r2SCAN on HSE06 geometries predicts that a vacancy of Zn next to interstitial H in wurtzite ZnO (P63mc) (charge +1, spin 1, about Cs symmetry, nucleus: Zn with 4 O at 1.94 to 2.01 Å, 2.01 Å from the atom with the most spin, mean of 2 alike, the higher in isotropic coupling's size of 2 such) (remark: the isotropic part lacks core polarization) has a ⁶⁷Zn Fermi contact parameter a of -9.69 MHz and a b(⁶⁷Zn) (hyperfine convention A∥ = a + 2b) of -0.95 MHz.

r2SCAN on HSE06 geometries gives a Tc-on-Ga substitution in IGZO (P2/m, No. 10) (Ga and Zn ordered in rows, charge +3, spin 1/2, about Cs symmetry, nucleus: Zn with 4 O at 1.91 to 2.07 Å, 3.34 Å from the atom with the most spin, mean of 2 alike) (remark: the isotropic part lacks core polarization) a ⁶⁷Zn Fermi contact parameter a of 2.20 MHz and a b(⁶⁷Zn) (hyperfine convention A∥ = a + 2b) of 0.12 MHz.

PBEsol on HSE06 geometries predicts that the point defect Zn_Ga in wurtzite GaN (P63mc) (charge 0, spin 1/2, about Cs symmetry, nucleus: Zn with 4 N at 1.98 to 2.15 Å, part of the defect, 2.15 Å from the atom with the most spin) (remark: the isotropic part lacks core polarization) has a ⁶⁷Zn Fermi contact parameter a of -13.7 MHz and a b(⁶⁷Zn) (hyperfine convention A∥ = a + 2b) of 4.63 MHz.

DD-PBE0 on HSE06 geometries gives the Zn_Si–Fe_i pair in diamond cubic Si (charge -1, spin 3/2, about C3v symmetry, nucleus: Zn with 4 Si at 2.29 to 2.42 Å and 1 Fe at 2.46 Å, part of the defect, 2.46 Å from the atom with the most spin) (remark: the isotropic part lacks core polarization) a ⁶⁷Zn Fermi contact parameter a of -2.17 MHz and a b(⁶⁷Zn) (hyperfine convention A∥ = a + 2b) of -0.61 MHz.

HSE predicts that the point defect Zn_Si in sinoite (Si2N2O) (charge +1, spin 3/2, about C1 symmetry, nucleus: Zn with 1 O at 1.81 Å and 3 N at 1.92 to 1.97 Å, part of the defect, 1.97 Å from the atom with the most spin) (remark: not fully relaxed; the isotropic part lacks core polarization) has a ⁶⁷Zn Fermi contact parameter a of -19.4 MHz and a b(⁶⁷Zn) (hyperfine convention A∥ = a + 2b) of 1.65 MHz.

DD-PBE0 on HSE06 geometries predicts that the point defect Zn_Al in sapphire (Al2O3) (charge +1, spin 1, about C3 symmetry, nucleus: Zn with 6 O at 1.93 to 2.08 Å, part of the defect, 2.08 Å from the atom with the most spin) (remark: the isotropic part lacks core polarization) has a ⁶⁷Zn Fermi contact parameter a of -74.7 MHz and a b(⁶⁷Zn) (hyperfine convention A∥ = a + 2b) of -0.39 MHz.

r2SCAN on HSE06 geometries gives Zn on Ga's site in β-Ga2O3 (C2/m) (charge 0, spin 1/2, on the Ga site with 4 O at a mean 1.84 Å, about Cs symmetry, nucleus: Zn with 4 O at 1.89 to 2.02 Å, part of the defect, 2.02 Å from the atom with the most spin) (remark: the isotropic part lacks core polarization) a ⁶⁷Zn Fermi contact parameter a of -24.0 MHz and a b(⁶⁷Zn) (hyperfine convention A∥ = a + 2b) of 4.84 MHz.

HSE predicts that Zn on Si's site in 4H-SiC (P63mc) (4H polytype, charge -1, spin 1/2, on the hexagonal site of Si, about Cs symmetry, nucleus: Zn with 4 C at 2.00 to 2.17 Å, part of the defect, 2.17 Å from the atom with the most spin) (remark: the isotropic part lacks core polarization) has a ⁶⁷Zn Fermi contact parameter a of -36.9 MHz and a b(⁶⁷Zn) (hyperfine convention A∥ = a + 2b) of 10.9 MHz.